DFT (r2SCAN) gives an O atom (bonded to 2 In and 1 Zn; 3.67 Å from the defect) at an O vacancy holding one H (charge -1; as H on metal; the missing O was bonded to 1 In, 1 Ga and 1 Zn; nearest metals Ga at 1.4 Å, In at 1.7 Å, Zn at 2.2 Å, Zn at 3.3 Å and In at 3.5 Å) in amorphous InGaZnO4 (remark: such values missed their lab check; a learned potential made the glass; metals trap two of the electrons, and in HSE06 such forms are almost never as stable as charge +1) a nuclear quadrupole coupling constant C_Q of ¹⁷O of 4.59 MHz and an electric field gradient asymmetry parameter of 0.81.